DFT results

| Compound | Symmetry | Case | Method | Remark | Result |
|---|---|---|---|---|---|
| molybdenum rhenium sulfide (MoReS4) | Pm | - | PBE+D3(BJ) | - | E_f -0.71 eV per atom |
| Hg4ZnCdTe6 | C2 | - | DFT-PBE | - | mean interatomic distance between cadmium and its 4 nearest neighbouring atoms 2.893 Å |
| hafnium oxide | Pbca | neutral missing Hf atom, 24-atom cell | DFT-PBE | - | mean radial displacement of the defect's first coordination shell (positive outward) 0.256 Å; largest host-atom relaxation distance 0.517 Å |
| gallium aluminum oxide (GaAlO3) | R32 | - | AM05 | doubtful: it includes the strain energy of another functional's geometry | E_f -2.42 eV per atom |
| ZnZrO3 | R3c | (11-20) surface, 10.6 Å film | DFT-PBEsol | - | mean nearest-neighbor separation 1.966 Å; slab thickness d between the centres of the outermost atoms 10.06 Å; shortest interatomic distance d_min 1.831 Å |
| gallium aluminum arsenide (Ga2AlAs3) | Imm2 | neutral native Ga interstitial, 30-atom cell, from the pure elements | DFT-PBE | doubtful | formation energy 2.51 eV |
| 2H-SiGe | - | - | GFN1-xTB (tight binding) | - | G_Hill 37.81 GPa; isotropic Young's modulus in the Voigt–Reuss–Hill (VRH) scheme 97.24 GPa; elastic stiffness constant C11 132.5 GPa; elastic stiffness constant C12 52.84 GPa; elastic stiffness constant C13 40.08 GPa; elastic stiffness constant C33 150.3 GPa |
| TaWS2Se2 | P-6m2 | As dopant on a S site, 25% As | PBE+D3(BJ) | - | average DOS within approximately ±0.4 eV of the Fermi level 0.456 states/eV per atom |
| SiGe3 | Cm | - | GFN1-xTB (tight binding) | - | enthalpy of mixing ΔH_mix with respect to pure C2/m silicon and C2/m germanium -41.74 meV atom⁻¹ |
| ScGaN2 | R-3m | (11-20) surface, 7.8 Å film | MACE-MPA-0 (machine-learned potential) | - | surface formation energy 1.90 J/m² |
| K2MoCl6 | Fm-3m | (111) surface, 22.5 Å film | revPBE | - | average DOS within approximately ±0.2 eV of the Fermi level 0.597 states/eV per atom; spin polarization near the Fermi level 100 %; maximum local spin moment 1.684 μ_B |
| GeSi3O8 | Cmmm | Ag dopant on a Si site (site 1 of 2), 1 in 6 | DFT-PBEsol | - | computed largest energy gap near the Fermi level 2.083 eV; computed highest occupied to lowest unoccupied eigenvalue gap 0.000 eV |
| Li2TaNbO6 | R-3 | - | DFT-PBE | doubtful: it includes the strain energy of another functional's geometry | E_f -2.65 eV per atom |
| Zn2SeTe | P2 | - | PBE+D3(BJ) | doubtful: it includes the strain energy of another functional's geometry | E_f -0.38 eV per atom |
| Hf2Zr3C2N3 | Immm | (010) face, 9.1 Å film | DFT-PBE | - | work function 2.34 eV |
| tungsten disulfide | P63/mmc | P dopant on a S site, 1 in 16 | PBE+D3(BJ) | - | ΔE_sub 1.82 eV |
| tin dioxide | P3121 | (0001) face, 12.8 Å film | DFT-PBEsol | doubtful: it includes the strain energy of another functional's geometry | surface formation energy 0.20 J/m² |
| HfSnSe2Te2 | Pm | sheet, 1 layer | PBE+D3(BJ) | - | mean nearest-neighbor separation 2.744 Å; geometric thickness (center to center of the outermost atoms) 3.421 Å; cell parameter a 3.818 Å; unit-cell parameter b 6.960 Å |
| Ge2N2O | Cm | neutral missing Ge atom, 30-atom cell | HSE06@PBE | - | computed highest occupied to lowest unoccupied eigenvalue gap 1.763 eV; total spin magnetic moment of the cell 4 μ_B; maximum local spin moment 0.413 μ_B |
| Mo2Se3Te | P3m1 | neutral missing Mo atom (next to 3 Se and 3 Te), 24-atom cell | PBE+D3(BJ) | - | mean radial displacement of the defect's first coordination shell (positive outward) -0.086 Å; largest host-atom relaxation distance 0.133 Å |
| SiSn | Imm2 | (100) face, 4.2 Å film, hydrogen-capped | DFT-r2SCAN | - | EA 2.98 eV |
| Co2PtPdSi4 | Pm | - | DFT-PBE | - | average DOS within approximately ±0.4 eV of the Fermi level 0.275 states/eV per atom |
| alpha-tantalum hemicarbide | P-3m1 | (10-10) face, 5.4 Å film | optB86b-vdW | - | work function 3.92 eV |
| GeSn5N8 | Pm | - | DFT-PBEsol | - | volume per atom 15.6 Å³/atom |